At the r2SCAN+rVV10 level, an ultrathin sheet of Hf2Sn2S3Se5 (space group No. 8) (1 layer) (remark: doubtful: it includes the strain energy of another functional's geometry) shows a ΔHf of -1.01 eV atom⁻¹. At the PBE level, Au at the Zn position (AuZn) in BeZnO2 (space group No. 122) (1 in 10) shows a theoretical width of the largest electronic gap close to EF of 1.223 eV and a theoretical gap between the highest occupied and lowest unoccupied levels of 0.277 eV. At the PBEsol level, In2PSb (space group R3m) shows a cell length a of 4.379 Å and a c of 21.58 Å. At the PBE0@PBE level, the (100) surface of Li3GaAl2O6 (space group C2/m) (4.3 Å film) shows a theoretical min. direct gap of 4.665 eV. At the vdW-DF level, the (010) surface of AlBN2 (space group No. 26) (15.1 Å film) shows an ionization potential (IP) of 5.24 eV. At the rVV10 level, the (100) surface of FeB-type TiSi (9.8 Å film) shows a DOS within ~0.2 eV of EF of 0.605 states/eV per atom. According to r2SCAN, the (110) surface of CsKS (space group No. 216) (8.2 Å film) (remark: doubtful: it includes the strain energy of another functional's geometry) has a surface energy γ of 0.21 J/m2. According to LDA, a (100) film of CoFe (about 8 Å thick) has a workfunction of 4.14 eV.